Relaxed structures from a DFT study of C on Si's site near the interface of SiO2 on the polar faces of 4H-SiC (model 3)

They can include metastable forms and reference structures, such as a clean host or a free molecule. Learned potentials proposed many of the starting structures, and made any amorphous part.

A periodic cell (C183H16O124Si237, charge -1, net moment 1 μB), relaxed in HSE06:
560
Lattice="10.6704 11.089 0 -11.524 11.089 0 -0.2774 0.1456 26.3739" pbc="T T T"
C 4.084 4.455 0.644
C 3.259 7.465 0.609
C 3.678 15.608 0.61
C 2.815 18.639 0.588
C 5.496 9.638 0.706
C -5.65 9.68 0.694
C -3.502 11.886 0.683
C 7.621 11.87 0.693
C -6.499 12.632 0.747
C 4.6 12.618 0.712
C -1.403 14.107 0.741
C -4.4 14.857 0.701
C 6.7 14.858 0.685
C 0.715 16.324 0.749
C -0.98 3.01 0.76
C 1.155 5.157 0.762
C -1.814 5.967 0.802
C -4.804 6.726 0.768
C 6.297 6.702 0.789
C 0.322 8.152 0.803
C -2.611 8.984 0.824
C 8.521 9.004 0.825
C 2.401 10.407 0.841
C -0.399 11.139 0.757
C 1.521 13.275 0.752
C -2.239 17.066 0.802
C -0.116 19.283 0.787
C -8.851 10.615 0.924
C -11.333 11.221 0.887
C -9.557 13.113 1.111
Si 3.281 13.851 1.238
Si -1.287 1.268 1.31
Si 0.737 3.405 1.35
Si -2.249 4.237 1.329
Si 2.848 5.715 1.287
Si 4.996 7.933 1.323
Si -6.11 7.966 1.303
Si -6.982 10.937 1.332
Si 4.179 10.885 1.292
Si -1.761 12.356 1.284
Si -4.796 13.123 1.333
Si 6.319 13.115 1.316
Si -7.842 13.795 1.327
Si 0.293 14.597 1.342
Si -2.685 15.341 1.333
Si -5.7 16.058 1.329
Si 5.412 16.08 1.305
Si 2.42 16.868 1.266
Si -0.106 6.419 1.373
Si -3.081 7.206 1.357
Si 2.018 8.65 1.381
Si -0.883 9.436 1.412
Si -3.955 10.195 1.37
Si 7.172 10.186 1.382
Si -0.543 17.568 1.364
Si -3.501 18.308 1.361
Si 1.552 19.844 1.361
Si -1.272 20.589 1.421
Si 1.191 11.634 1.627
C -9.911 11.657 1.587
C -2.254 4.242 3.226
C 2.877 5.729 3.196
C -3.091 7.22 3.239
C 4.999 7.94 3.216
C -6.098 7.951 3.2
C -3.94 10.168 3.244
C -6.927 10.899 3.226
C 4.16 10.891 3.207
C -9.915 11.633 3.174
C -1.798 12.369 3.207
C 9.287 12.371 3.223
C -4.794 13.117 3.219
C 6.294 13.115 3.207
C -7.773 13.866 3.234
C 3.288 13.857 3.166
C 0.315 14.595 3.233
C -2.673 15.333 3.226
C -5.669 16.071 3.217
C 5.423 16.076 3.196
C 2.449 16.833 3.176
C -0.531 17.559 3.25
C -3.514 18.311 3.244
C 1.605 19.769 3.248
C 0.73 3.511 3.257
C -0.105 6.457 3.259
C 2.032 8.667 3.268
C -0.927 9.427 3.288
C 7.157 10.164 3.253
C -1.36 20.517 3.293
C 1.181 11.636 3.417
Si 2.448 3.999 3.841
Si -3.529 5.477 3.838
Si 4.574 6.214 3.844
Si -4.384 8.438 3.847
Si 5.868 11.391 3.85
Si -8.217 12.139 3.843
Si -3.086 13.604 3.843
Si 8.009 13.603 3.842
Si 5.004 14.35 3.816
Si 2.027 15.101 3.823
Si -3.953 16.571 3.843
Si 4.149 17.314 3.826
Si 0.327 1.779 3.852
Si -0.54 4.733 3.868
Si 1.602 6.942 3.875
Si -1.377 7.695 3.878
Si 6.715 8.436 3.855
Si -7.366 9.18 3.856
Si 3.734 9.171 3.867
Si -10.332 9.924 3.885
Si 0.761 9.887 3.946
Si -2.225 10.655 3.871
Si 8.873 10.659 3.874
Si -5.228 11.395 3.857
Si 2.912 12.143 3.886
Si -0.12 12.888 3.907
Si -6.08 14.35 3.853
Si -0.963 15.836 3.858
Si 1.176 18.052 3.858
Si -1.803 18.795 3.879
C 2.458 4.007 5.743
C -3.526 5.479 5.735
C 4.583 6.218 5.74
C -4.381 8.433 5.741
C 6.716 8.43 5.748
C -5.226 11.389 5.749
C 5.869 11.387 5.744
C -8.22 12.131 5.745
C -3.086 13.605 5.741
C 8.006 13.606 5.74
C -6.076 14.348 5.745
C 5.011 14.349 5.718
C 2.032 15.097 5.728
C -3.948 16.569 5.74
C 4.155 17.311 5.725
C 0.33 1.775 5.753
C -0.533 4.743 5.763
C 1.606 6.954 5.769
C -1.382 7.698 5.77
C -7.362 9.176 5.751
C 3.734 9.177 5.762
C -10.336 9.924 5.779
C 0.757 9.904 5.82
C 8.861 10.649 5.765
C -2.233 10.651 5.765
C 2.899 12.139 5.772
C -0.109 12.882 5.787
C -0.953 15.835 5.753
C 1.18 18.05 5.755
C -1.807 18.789 5.77
Si 6.294 13.115 6.346
Si 5.434 16.077 6.343
Si 0.754 3.508 6.369
Si -2.238 4.247 6.356
Si 2.883 5.722 6.378
Si -0.1 6.465 6.388
Si -3.094 7.204 6.362
Si -6.089 7.941 6.364
Si 5.01 7.938 6.373
Si 2.037 8.671 6.41
Si -0.958 9.417 6.409
Si -3.946 10.152 6.368
Si 7.153 10.152 6.368
Si -6.938 10.9 6.366
Si 4.168 10.898 6.382
Si -9.918 11.645 6.394
Si 1.182 11.646 6.402
Si -1.812 12.376 6.381
Si 9.291 12.375 6.364
Si -4.799 13.114 6.357
Si -7.79 13.86 6.356
Si 3.312 13.869 6.363
Si 0.329 14.609 6.38
Si -2.661 15.337 6.355
Si -5.659 16.076 6.357
Si 2.456 16.819 6.365
Si -0.524 17.561 6.381
Si -3.517 18.294 6.366
Si 1.607 19.772 6.388
Si -1.378 20.514 6.392
C -2.229 4.251 8.237
C -3.085 7.206 8.247
C 9.292 12.372 8.246
C -4.801 13.109 8.237
C 6.292 13.11 8.229
C -7.792 13.859 8.243
C 3.305 13.865 8.246
C -2.651 15.34 8.237
C -5.661 16.078 8.241
C 5.433 16.077 8.23
C 0.759 3.511 8.264
C 2.881 5.726 8.268
C -0.091 6.478 8.278
C -6.09 7.937 8.253
C 5.008 7.936 8.262
C 2.034 8.677 8.3
C -0.953 9.421 8.301
C -3.941 10.142 8.256
C 7.156 10.143 8.256
C -6.939 10.896 8.253
C 4.161 10.894 8.264
C -9.921 11.645 8.291
C 1.178 11.645 8.297
C -1.807 12.37 8.257
C 0.335 14.605 8.27
C 2.454 16.817 8.258
C -0.517 17.568 8.273
C -3.51 18.295 8.25
C 1.604 19.77 8.284
C -1.376 20.513 8.29
Si -3.943 3.755 8.827
Si -4.367 14.844 8.832
Si 2.039 2.283 8.909
Si -0.951 3.004 8.864
Si 4.151 4.488 8.881
Si 1.178 5.238 8.905
Si -1.799 5.981 8.874
Si -4.791 6.715 8.858
Si 6.309 6.716 8.865
Si 3.305 7.439 8.921
Si 0.329 8.197 8.943
Si -2.655 8.916 8.915
Si -5.655 9.661 8.873
Si 5.445 9.66 8.882
Si -8.641 10.405 8.905
Si 2.458 10.404 8.915
Si -0.534 11.148 8.927
Si 10.562 11.15 8.919
Si -3.514 11.872 8.859
Si 7.584 11.874 8.851
Si -6.522 12.626 8.864
Si 4.576 12.628 8.866
Si 1.614 13.374 8.914
Si -1.377 14.094 8.869
Si 3.723 15.582 8.879
Si 0.753 16.332 8.905
Si -2.223 17.072 8.874
Si 2.876 18.533 8.909
Si -0.097 19.289 8.934
Si -3.078 20.008 8.911
C -0.949 2.993 10.744
C -3.936 3.756 10.69
C -4.78 6.717 10.735
C -3.52 11.858 10.729
C 7.577 11.86 10.724
C -6.531 12.625 10.748
C 4.566 12.626 10.749
C -1.374 14.083 10.747
C -4.361 14.845 10.694
C -5.205 17.807 10.741
C -0.115 0.068 10.832
C 4.144 4.49 10.774
C 1.175 5.243 10.805
C -1.778 5.986 10.758
C 3.298 7.435 10.83
C -2.641 8.906 10.827
C -5.656 9.652 10.759
C 5.443 9.652 10.767
C -8.642 10.408 10.802
C 2.457 10.409 10.81
C -0.54 11.156 10.837
C -9.479 13.38 10.819
C 1.619 13.38 10.822
C 3.717 15.58 10.772
C 0.749 16.334 10.805
C -2.204 17.075 10.759
C 2.87 18.525 10.821
C -3.067 19.996 10.826
C 0.337 8.213 10.863
C -0.09 19.302 10.857
Si -2.216 4.248 11.295
Si -5.224 4.988 11.29
Si -4.803 13.111 11.27
Si 6.295 13.112 11.269
Si -2.642 15.338 11.3
Si -5.65 16.077 11.294
Si 0.738 3.518 11.4
Si -3.074 7.159 11.424
Si -6.075 7.92 11.376
Si 5.023 7.921 11.384
Si -3.943 10.139 11.375
Si 7.156 10.141 11.377
Si -6.927 10.893 11.381
Si 4.173 10.895 11.388
Si -9.918 11.651 11.426
Si 1.18 11.652 11.432
Si -1.857 12.384 11.419
Si 9.239 12.384 11.415
Si 0.312 14.609 11.402
Si -3.499 18.25 11.426
Si 2.871 5.704 11.468
Si -0.086 6.48 11.455
Si -9.048 8.7 11.482
Si 2.05 8.7 11.489
Si -0.948 9.44 11.508
Si -7.764 13.87 11.459
Si 3.334 13.871 11.461
Si 2.444 16.795 11.464
Si -0.512 17.571 11.454
Si -1.374 20.531 11.504
C -2.187 4.26 13.116
C -5.239 4.992 13.104
C -4.808 13.089 13.079
C 6.291 13.09 13.078
C -2.614 15.35 13.121
C -5.668 16.082 13.108
C -6.068 7.883 13.25
C -3.956 10.113 13.249
C 0.709 3.525 13.28
C -3.068 7.11 13.347
C 5.03 7.885 13.257
C 7.143 10.114 13.253
C -6.905 10.887 13.265
C 4.196 10.89 13.273
C -9.916 11.685 13.309
C 1.182 11.686 13.315
C -1.914 12.397 13.345
C 9.184 12.397 13.341
C 0.283 14.615 13.282
C 2.865 5.682 13.429
C -0.06 6.495 13.374
C -9.013 8.729 13.419
C 2.084 8.73 13.425
C -7.727 13.877 13.439
C 3.371 13.877 13.442
C 2.439 16.771 13.424
C -0.486 17.584 13.374
C -3.494 18.2 13.351
C -0.941 9.467 13.468
C -1.366 20.557 13.465
Si 0.239 1.803 13.826
Si -2.814 2.662 13.839
Si -4.355 8.354 13.824
Si 6.744 8.356 13.829
Si -5.198 11.426 13.759
Si 5.905 11.43 13.769
Si -0.188 12.893 13.83
Si -3.242 13.751 13.842
Si 4.208 17.23 13.848
Si -0.583 4.768 13.876
Si -3.559 5.269 13.859
Si 4.634 6.142 13.853
Si -8.163 12.118 13.905
Si 2.936 12.119 13.913
Si -5.874 14.396 13.871
Si 5.226 14.396 13.87
Si -1.009 15.858 13.879
Si -3.987 16.359 13.862
Si 2.388 3.919 14.028
Si 1.651 7.004 14.03
Si -1.383 7.689 14
Si -7.237 9.164 13.951
Si 3.861 9.167 13.956
Si -2.32 10.667 13.985
Si 8.781 10.667 13.986
Si 1.963 15.009 14.027
Si 1.227 18.092 14.026
Si -1.808 18.78 14
Si -10.288 10.002 14.055
Si 0.809 10.002 14.06
C -3.932 3.737 15.081
C -4.361 14.825 15.084
O 0.09 1.873 15.437
O -4.382 8.247 15.447
O -5.071 11.645 15.374
O 6.05 11.664 15.384
O -0.336 12.966 15.441
O -0.891 4.841 15.506
O 4.858 5.933 15.463
H -1.404 7.659 15.482
O 6.715 8.249 15.453
O -8.103 11.937 15.528
O 2.996 11.933 15.536
O -1.312 15.932 15.511
O 4.433 17.017 15.457
H -1.826 18.751 15.482
O -6.858 9.134 15.581
O 4.24 9.145 15.585
O -2.639 10.679 15.618
O 8.468 10.679 15.621
O 2.046 3.64 15.658
O 1.769 7.206 15.667
O -10.082 10.255 15.699
O 1.013 10.255 15.705
O 1.623 14.73 15.659
O 1.353 18.289 15.664
H -3.928 3.73 16.166
H -4.358 14.818 16.168
Si -3.987 11.096 16.437
Si 1.008 2.655 16.502
Si -5.536 8.73 16.472
Si 5.562 8.74 16.476
Si 7.128 11.103 16.451
Si 0.587 13.745 16.504
Si -9.127 11.266 16.581
Si 1.969 11.264 16.59
Si -0.586 4.891 17.091
Si 4.716 6.043 17.059
Si -1.001 15.981 17.096
Si 4.299 17.116 17.055
Si 1.864 6.762 17.222
Si 1.451 17.848 17.218
O -4.791 9.938 17.256
O 6.309 9.946 17.258
O -9.823 12.546 17.318
O 1.276 12.547 17.322
O -0.004 3.434 17.492
O 0.596 5.868 17.486
O 3.181 5.885 17.474
O -5.86 7.511 17.482
O 5.226 7.526 17.486
O -3.616 12.276 17.454
O 7.52 12.257 17.491
O -0.42 14.525 17.498
O 0.18 16.96 17.489
O 2.765 16.965 17.475
O -8.377 10.544 17.801
O 2.704 10.54 17.818
O -6.02 15.941 17.79
O 5.089 15.916 17.773
O -1.769 5.505 18.015
O -2.179 16.585 18.031
O 1.824 7.846 18.418
O 1.413 18.939 18.409
Si -3.918 12.742 18.949
Si 7.218 12.725 18.99
O 6.64 14.237 19.002
O -4.481 14.254 18.988
Si -5.787 15.184 19.198
Si 5.324 15.159 19.182
Si -1.475 6.261 19.45
O -0.576 7.628 19.443
Si -8.505 10.538 19.415
Si 2.58 10.526 19.433
Si -1.894 17.374 19.448
O -0.996 18.739 19.416
O 4.068 14.233 19.612
O -7.042 14.264 19.638
Si 0.922 8.201 19.732
O -4.994 11.765 19.674
O 6.129 11.751 19.703
Si 0.5 19.31 19.71
O -9.925 9.83 19.822
O 1.164 9.814 19.848
O 8.599 12.643 19.83
O -2.524 12.663 19.768
O -7.253 9.621 19.905
O 3.831 9.609 19.918
O -2.925 6.692 19.997
O -8.448 12.032 20.048
O -3.347 17.809 19.975
O 2.644 12.021 20.074
O -5.099 5.202 20.302
O -5.504 16.305 20.321
O -0.718 5.145 20.353
O -1.137 16.29 20.396
O -5.228 7.851 20.508
O 5.87 7.864 20.503
Si -4.326 6.537 20.774
Si -7.675 13.27 20.765
Si 3.441 13.262 20.759
Si -4.738 17.653 20.77
Si -6.315 8.933 21.029
Si 4.774 8.928 21.043
O 1.382 7.6 21.172
O 0.947 18.715 21.157
Si -5.241 11.686 21.285
Si 5.873 11.676 21.314
Si -2.458 12.74 21.375
Si 8.668 12.724 21.446
O -5.496 10.153 21.729
O -6.494 12.62 21.664
O 4.618 12.626 21.669
O 2.526 14.156 21.741
O -1.657 3.148 21.842
Si -0.747 4.472 21.825
O 5.574 10.15 21.754
O -8.597 14.131 21.756
O -2.048 14.224 21.801
Si -1.162 15.563 21.837
O -7.284 8.149 22.042
O -1.419 11.684 22.003
O -3.919 12.328 21.962
O 7.194 12.299 22.001
O 2.819 5.677 22.111
O 3.818 8.12 22.05
O 9.729 11.7 22.092
O 2.382 16.804 22.091
O -4.004 6.34 22.349
Si 2.486 7.248 22.31
O -4.383 17.48 22.34
Si 2.048 18.379 22.298
O 0.705 4.17 22.408
O 0.293 15.241 22.425
Si 2.293 4.233 22.642
Si 1.893 15.355 22.616
O -1.469 5.554 22.766
O -1.902 16.556 22.849
O 8.578 9.637 23.239
O -2.333 9.584 23.284
Si -2.864 5.954 23.421
Si -3.282 17.088 23.445
Si -1.607 11.021 23.458
Si 9.484 10.967 23.518
O 2.033 7.567 23.869
O 1.591 18.7 23.852
O -0.138 11.037 24.128
O 2.692 4.173 24.218
O 2.295 15.29 24.197
O -2.52 7.236 24.32
O -2.84 18.375 24.291
O -0.693 21.708 24.303
Si -3.06 8.723 24.445
Si -3.505 19.814 24.439
O -3.317 4.837 24.464
O -2.529 11.866 24.466
O 8.578 11.902 24.476
O -3.858 16.071 24.527
O 6.422 8.548 24.591
O -4.667 8.685 24.552
O 4.855 15.258 24.623
O -7.162 9.144 24.683
O 3.952 9.078 24.72
O 5.965 11.052 24.699
O -5.188 11.161 24.697
O 6.633 13.47 24.701
O -4.307 13.56 24.677
O -6.286 15.142 24.661
O 4.071 6.357 24.806
O 3.632 17.52 24.78
O 0.745 2.023 25.096
Si 3.884 4.772 25.148
Si 3.171 7.691 25.075
Si -7.943 7.763 25.054
Si 3.487 15.935 25.117
Si 5.376 9.638 25.231
Si -5.754 9.726 25.213
Si -3.946 12.098 25.206
Si 7.162 12.051 25.214
Si 6.324 14.943 25.206
Si -4.79 14.971 25.227
Si -10.8 11.613 25.518
Si 0.385 11.485 25.579
O 0.925 13.057 25.727
O -2.542 9.387 25.815
O 8.508 9.428 25.803
O 1.734 10.557 25.807
O -9.347 10.852 25.895
H -1.156 3.126 26.04
H 0.833 5.291 26.038
H -5.058 6.873 26.048
H 4.335 12.74 25.988
H -6.817 12.766 26.025
H -1.65 14.277 26.017
H 0.384 16.462 26.025
H -2.06 6.124 26.087
H 6.034 6.846 26.069
H 0.048 8.314 26.08
H -2.493 17.233 26.087
H -0.41 19.475 26.065
